| Crystal | Symmetry | Case | Method | Remark | Result |
|---|---|---|---|---|---|
| wurtzite ZnO | - | Cu at the Zn position paired with interstitial Li, charge +1, spin 1/2, about C1 symmetry, nucleus: Cu with 4 O at 1.87 to 2.29 Å and 1 Li at 2.41 Å, part of the defect and with the most spin | HSE06 | not checked against measurements | quadrupole coupling eQVzz/h of ⁶³Cu 97.3 MHz; field-gradient asymmetry η 0.46 |
| reaction TiO(CH3CH(CH3)O)3* → Ti(CH3CH(CH3)O)3* + O* on N/Ti-terminated TiN(100) | - | - | harmonic transition-state theory on RPBE//rev-vdW-DF2 | a lower minimum than the products' lies just after the saddle | log10 of the backward rate constant in s⁻¹ (300 °C, per site at unit coverages) 3.8 |
| amorphous Ga-Zn mixed oxide with a molar Ga-to-Zn ratio of 1:5 | - | O atom (bonded to 1 Ga and 2 Zn; 2.87 Å from the defect) at an O vacancy (charge +2; the missing O was bonded to 4 Zn; nearest metals Zn at 2.1 Å, Zn at 2.4 Å, Zn at 2.6 Å, Zn at 3.0 Å and Ga at 3.2 Å) | LAK on r2SCAN geometries | such values missed their lab check; a learned potential made the glass; includes a lasting rearrangement of the glass | quadrupole coupling C_Q of ¹⁷O 3.92 MHz |
| cubic TiC | Fm-3m | vacancy-mediated Ir diffusion, replacing carbon, with a carbon-site vacancy as its partner | PBEsol on r2SCAN geometries | not checked against measurements | solute-vacancy binding energy (positive if they attract) 0.53 eV |
| wurtzite AlN | P63mc | Os at the Al position, spin magnetic moments of 0 and 1 μB in charge states +1 and 0, respectively | DD-r2SCAN | such values missed their lab check | relaxation energy (charge +1, from the geometry of charge 0) 0.83 eV; Huang Rhys factor (charge +1, from the geometry of charge 0) 14; effective phonon energy (charge +1, along the +1/0 configuration coordinate) 52 meV; relaxation energy (charge 0, from the geometry of charge +1) 0.80 eV; Huang Rhys factor (charge 0, from the geometry of charge +1) 14; effective phonon energy (charge 0, along the +1/0 configuration coordinate) 50 meV |
| unsupported 6-cation-layer ZrO2 (001) slab cleaved from the monoclinic P21/c phase | - | 2x1 cell, bare film, Hf-doped at 1 Zr sites, cell area 54 Å², dopants in the 2nd cation layer | r2SCAN+rVV10 | not checked against measurements; the k-mesh can miss a band edge | ionisation energy (face near the dopants) 8.12 eV; ionisation energy (far face) 8.10 eV; electron affinity (face near the dopants) 3.86 eV; electron affinity (far face) 3.84 eV; calculated band gap (counting any surface states) 4.3 eV |
| clean (110) surface of tungsten | - | I atom (in I3Ti; bonded to Ti, and to W of the surface) of reacted TiI4 (split into I3Ti (on W) and I (on W)), surface coverage 0.88 nm⁻² | r2SCAN+rVV10 | other products may be lower | bond length I-Ti 2.76 Å; bond length I-W (to the surface) 2.86 Å; height above the adsorbate-free surface's top heavy atom 3.0 Å |
| added Ru atom in a-Ge2As3Se5 | - | q = 0, mean over supercells | PBEsol on r2SCAN geometries | not checked against measurements; a learned potential made the glass; the guest binds to a flaw of the glass in some cells; the glass settles at the lowest site, which raises the barrier; a lower path may be missing | barrier to migrate 10 Å from its lowest site 2.27 eV |